DFT results

Ag5Al2CuNi2 (space group Pm, No. 6) by MS-B86bl => electronic density of states near the Fermi level (within about 0.4 eV) 0.583 states/eV per atom, spin polarization around the Fermi energy -27.47 %, maximum local spin moment 0.497 μ_B
TmH3 (space group P63/mmc) by OFR2 => electronic density of states near the Fermi level (within about 0.2 eV) 0.672 states/eV per atom, spin polarization around the Fermi energy -92.17 %, maximum local spin moment 1.751 μ_B
BaMoNiO6Sr (space group F-43m, No. 216) by MACE-MPA-0 (machine-learned potential) => V/N 13 Å³/atom
Br2Cl4Rb2Ti(100) (space group I4/mmm, No. 139), 10.7-Å-thick slab by r2SCAN => ionization potential (IP) 7.0 eV
ordered GeS0.25Se0.75, substitutional Sb impurity at the Ge site (site 1 of 3) in a sheet, 1 out of 16 by HSE06 (remark: doubtful: the k-mesh, or the interpolation on it, may be too coarse) => electron work function 3.3 eV
InBi (space group P4/nmm) by LDA => electronic density of states near the Fermi level (within about 0.4 eV) 0.356 states/eV per atom
K2NiF4-type dicalcium silicate (space group I4/mmm, No. 139), substitutional Ni impurity at the Ca site, doped with 25% nickel by HSE06 => lattice parameter along the a axis 3.545 Å, unit-cell edge length c 11.54 Å, average bond length at the dopant site (9 nearest neighbors) 2.484 Å, relative change in mean atomic volume -1.988 %
CoTa(010) (space group Cmcm, No. 63), 8.3-Å-thick slab by AM05 => electronic density of states near the Fermi level (within about 0.2 eV) 1.155 states/eV per atom
ζ-Cu10Sn3 (space group P63/m, No. 176), substitutional Li impurity at the Cu site (site 1 of 4), 1 out of 20 by PET-OMat-S (machine-learned potential) => substitutional energy -0.8 eV
C5MoSi2Ta2 (space group P3m1, No. 156), substitutional Ga impurity at the Si site (site 1 of 2), 1 out of 8 by optB86b-vdW => electronic density of states near the Fermi level (within about 0.4 eV) 0.411 states/eV per atom
GaHfPdRu (space group I-4m2, No. 119) by OFR2 => electronic density of states near the Fermi level (within about 0.2 eV) 0.271 states/eV per atom, mean Fermi velocity ⟨vF⟩ 6.827 10⁵ m/s
Zr5FePt2 (space group Pbam), (100) surface, 10.7 Å film by LDA (remark: doubtful: it includes the strain energy of another functional's geometry) => E_surf 1.8 J/m^2